interstitial H in a non-crystalline In-Hf-Zn mixed oxide (In:Hf:Zn = 3:1:2 by moles of metal), N = 145 atoms, sample 5 by DD-PBE0 + transition-state theory with r2SCAN prefactors (remark: a learned potential made the glass; the activation energy is too high, to judge by measurements on In-Ga-Zn oxides) => activation energy for defect diffusion (charge +1, 100–400 °C) 1.24 eV, common logarithm of the pre-exponential diffusion constant D₀ in cm² s⁻¹, charge state +1, 100 to 400 °C -1.8
monoclinic HfO2 [P21/c], Nb on Hf's site next to Y on Hf's site, in its lowest form at each charge by HSEsol (remark: the supercell may bias an open shell's anisotropy; not checked against measurements) => minimum principal component of the elastic dipole tensor, charge state +1, Fermi level at the valence band maximum (positive for expansion) 1.1 eV, middle eigenvalue of the elastic dipole tensor, charge state +1, E_F at the valence band maximum (positive for lattice expansion) 3.3 eV, largest principal value of the elastic dipole tensor in charge state +1 with the Fermi level at the VBM (positive for lattice expansion) 4.9 eV
Si, In_Si–Ni_i complex, total spin moment of 1 μB in the 0 charge state and 0 μB in the -1 charge state, with a metastable structure in the 0 charge state by HISS (remark: such values missed their lab check) => E(q = 0, R_eq of q = -1) − E(q = 0, R_eq of q = 0) 0.48 eV, E(q = -1, R_eq of q = 0) − E(q = -1, R_eq of q = -1) 0.47 eV
bare Ge(100), with buckled dimers (p(2×2)), C atom (in C4H10Al; bonded to 3 H and C; one of 2 alike) of reacted AlEt3 (split into C4H10Al (on Ge) and C2H5 (on Ge)), coverage 0.78 per nm² by PBEsol ΔSCF on r2SCAN+rVV10 geometries (remark: not checked against measurements; other products may be lower) => C 1s XPS chemical shift vs. C bonded to 3 H and one C in gaseous triethylaluminium -1.09 eV
the reaction Co(CO)3(NO)* → Co(CO)3* + NO* on Co/Si-terminated CoSi(100) precovered with 5.1 CH3 per nm², 1.17 nm² cell by r2SCAN+rVV10//rev-vdW-DF2 (remark: the same calculation in rev-vdW-DF2 missed its lab check on clean surfaces' barriers; the barrier may be too high, as the path starts above the reactants' lowest state; the saddle has no imaginary mode on a rigid slab; the surface itself rearranges; the layer rearranges into a higher form than its reference, and a lower one may exist; any barrier to entering the layer is left out; the slab's lower magnetic state isn't used; further bonds break past the saddle) => E_TS relative to the gas-phase reactant -1.84 eV
F/AlN(0001) at θ = 0.75 F per surface Al, C atom (bonded to N and Al of the surface) of reacted CF2 (split into C (on Al and N) and 2 × F (on Al)), surface coverage 1.00 nm⁻² by HSE06 ΔSCF on r2SCAN+rVV10 geometries (remark: its lab check passed, but had no case like this; the slab has an unscreened polarization field; the slab's own field lowers the top's lines by roughly 0.55 eV against the substrate's; other products may be lower; less sure, as electrons probably drifted into a level that the hole pulls down) => C 1s BE (vs. E_vac of the adsorbate-free surface, one-point calibration to experiment) 293.24 eV
cubic Mo [Im-3m, cubic], Rh substituting for Mo at a ⟨100⟩ edge dislocation, ⟨100⟩(011) slip system, dislocation line along ⟨011⟩, one defect every 8.9 Å along the dislocation by PBEsol (remark: the same calculation in r2SCAN missed its lab check in other metals) => binding energy to the dislocation (positive = attractive) 1.43 eV
an O vacancy with added N near the interface of amorphous HfO2 on amorphous InGa3Zn2O8, 2.0 Å into the amorphous HfO2 from interface 1 by r2SCAN (remark: one site in one model; includes a wider rearrangement of the stack; a lower state of another sort isn't counted; a lower structure may be missing; the defect moves or rebonds away from this site; not checked against measurements) => E_bind of N (isolated-atom reference, positive = stable against loss of the atom), E_F at the amorphous InGa3Zn2O8 VBM 6.93 eV, energy gain on capture of a free N atom (positive if bound), Fermi level at the centre of the a-InGa3Zn2O8 gap 4.37 eV, nitrogen binding energy (positive when bound, relative to the free atom) for E_F at the bottom of the conduction band of amorphous InGa3Zn2O8 2.43 eV
the third transition state in the aqueous cleavage of the In-P bond of In(OH)2(H2O)-PH2 (a cluster model of InP) by HBr, 3 further explicit waters, etchant at 1 mol/L, its parts already together, a path on which the metal first binds the new group; at this point: In-P breaks by B3LYP-D4/C-PCM => length of the In–P bond to the leaving group 3.634 Å, imaginary frequency magnitude 53 cm⁻¹
clean Ge0.875Sn0.125(001)-(2×1) strained to Ge (−1.9%), reaction SiH3CH3(g) → SiH2CH3* + H* (dissociative adsorption) at the two atoms of one dimer (bare Ge and bare Ge), lateral cell area of 2.56 nm² by rev-vdW-DF2//r2SCAN+rVV10 (remark: not checked against measurements; one random arrangement of the alloy) => adsorption energy before reaction (negative if bound) -0.40 eV, energy change on going from the separated reactants to the product -1.05 eV
Al2O3 film on the Al0.25Ga0.75N(0001) substrate, N vacancy (charge -1; 4.0 Å into the Al0.25Ga0.75N from the interface at the Ga face (0001) of Al0.25Ga0.75N; nearest its centre are Al at 1.8 Å, Ga at 1.8 Å and Ga at 1.9 Å) in a stack by PBEsol on HSE06 geometries (remark: atoms' shifts narrowly missed their lab check; one small model of the interface; the glass has partly ordered) => defect-induced N 1s BE shift without final-state effects (mean of 2 atoms 3.1 Å from the defect center, higher signed value of the 2 site types there) -0.30 eV, change in initial-state Ga 2p binding energy caused by the defect at one atom 3.1 Å from its centre -0.38 eV, initial-state ΔBE(N 1s) due to the defect (single atom, lower ΔBE of 2 site types 3.2 Å from defect center) -0.52 eV, defect-induced N 1s BE shift without final-state effects (mean of 2 atoms 3.2 Å from the defect center, higher signed value of the 2 site types there) -0.34 eV, initial-state ΔBE(N 1s) due to the defect (single atom, 3rd highest ΔBE of 3 site types 3.3 Å from defect center) -0.67 eV, change in N 1s binding energy on introducing the defect (initial-state model, single-atom value, 2nd highest among 3 kinds of site 3.3 Å from the defect centre) -0.53 eV
bare (0001) face of beta-Si3N4, F atom (bonded to C; F-C 1.30 Å; one of 2 alike) of intact adsorbed hexafluorobutadiene, surface coverage 0.67 nm⁻² by HSE06 ΔSCF on r2SCAN+rVV10 geometries (remark: not checked against measurements; the surface is metastable, as it has a lower form; at best metastable, as a reacted form is lower; less sure, as electrons probably drifted into a level that the hole pulls down) => F 1s core-level shift vs. gas-phase C4F6 (F bonded to C, F–C bond length 1.31 Å) 0.21 eV
cubic Y2O3 [Ia-3, cubic], Vac_Y, 6-fold O-coordinated Y site, mean distance 2.28 Å, total magnetic moment 1 μB for q = -2 and 0 μB for q = -3 by HISS (remark: one charge is never the lowest (negative U); such values missed their lab check) => vertical luminescence energy for conduction-band electron capture, initial defect charge -2 2.73 eV, vertical electron photoionization energy of the defect in charge state -3 5.61 eV
reaction ZrCp2Cl* + Al(CH3)3Cl* → Zr(CH3)Cp2Cl* + Al(CH3)2Cl* on Al-terminated D023-ZrAl3(110) by harmonic transition-state theory on r2SCAN+rVV10//rev-vdW-DF2 (remark: the same calculation in rev-vdW-DF2 missed its lab check on barriers; a lower minimum lies just before the saddle; only an estimate, as no saddle converged) => common logarithm of the rate constant of the forward reaction in s⁻¹ per site, at 200 °C and unit coverages 0.1, common logarithm of the rate constant of the forward reaction in s⁻¹ per site, at 300 °C and unit coverages 2.3, common logarithm of the rate constant of the forward reaction in s⁻¹ per site, at 400 °C and unit coverages 3.8
amorphous oxide with a metal composition of In:Ga:Zn = 1:2:1, In atom (with a share of the trapped electrons; neighbours O at 2.25, 2.26, 2.29 and 2.61 Å; nearest metal Ga at 2.73 Å; 2.8 Å from the defect) at interstitial H (charge -1; as a hydroxyl; nearest metals Ga at 2.5 Å, Ga at 2.5 Å, Ga at 2.8 Å, In at 2.8 Å and In at 3.0 Å) by r2SCAN (remark: such values missed their lab check, which had only other elements; a learned potential made the glass; it may ionize in a larger cell; metals trap two of the electrons, and in HSE06 such forms are almost never as stable as charge +1; includes a lasting rearrangement of the glass) => ¹¹⁵In quadrupolar coupling constant C_Q -318 MHz, quadrupolar asymmetry parameter η_Q 0.79
reaction Pt(CH3)3Cp(g) + 2 CH3CH2OH(g) → Pt(s) + CpH(g) + 2 CH3CHO(g) + 3 CH4(g) by rev-vdW-DF2 (remark: this method missed its lab check, putting depositions too far uphill) => electronic energy of reaction -1.58 eV, reaction free energy at 200 °C with each gas at 1 bar -3.78 eV, reaction free energy at 300 °C with each gas at 1 bar -4.17 eV, reaction free energy at 400 °C with each gas at 1 bar -4.55 eV